compound, symmetry, method, density of states at the Fermi level [per eV per atom]
tetragonal Bi2ZrMg, "P4/mmm, No. 123", r²SCAN+rVV10, 0.50
monoclinic BiGaBa4, "C2/c, No. 15", DFT-r2SCAN, 0.40
hexagonal CoMnAs, "P-62m, No. 189", DFT-r2SCAN, 0.47
monoclinic GaAuMg3, "C2/m, No. 12", DFT-r2SCAN, 0.33
monoclinic In3AuY3, "C2/m, No. 12", DFT-r2SCAN, 0.48
monoclinic Zn2RuY2, "C2/m, No. 12", DFT-r2SCAN, 0.72
tetragonal PtNi2Fe5, "I4/mmm, No. 139", DFT-r2SCAN, 0.59
orthorhombic ZnPt2Rh, "Cmmm, No. 65", DFT-r2SCAN, 0.73
cubic Zn4AuMg, "F-43m, No. 216", DFT-r2SCAN, 0.37
orthorhombic Ga5Rh6Zr, "Cmmm, No. 65", DFT-r2SCAN, 0.27
Pd4Pt4Au, I4/mmm, DFT-r2SCAN, 1.39
Y2MgZrN, P4/mmm, DFT-r2SCAN, 0.61
orthorhombic Pt2CoZr5, "Pbam, No. 55", DFT-r2SCAN, 0.85
BaCa2Pd, Cmcm, DFT-r2SCAN, 0.49
Y12Ni6Zn, Im-3, DFT-r2SCAN, 1.02
Sr2Pd5Sn3, Ibam, DFT-r2SCAN, 0.39
orthorhombic In2Sc5Te2, "Cmce, No. 64", DFT-r2SCAN, 0.43
tetragonal Bi4CrTi10Sb, "I422, No. 97", DFT-r2SCAN, 0.79
orthorhombic Cr2NbSi6, "C222, No. 21", DFT-r2SCAN, 0.14
tetragonal PtIrKGe2, "I-4m2, No. 119", DFT-r2SCAN, 0.21
tetragonal Ir3RuY4, "P4/mmm, No. 123", DFT-r2SCAN, 0.36
orthorhombic Sn2Rh3Mg, "Cmmm, No. 65", DFT-r2SCAN, 0.30
orthorhombic CoPr3Ge2, "Pnma, No. 62", DFT-r2SCAN, 0.48
CrFePd14, P4/mmm, DFT-r2SCAN, 1.07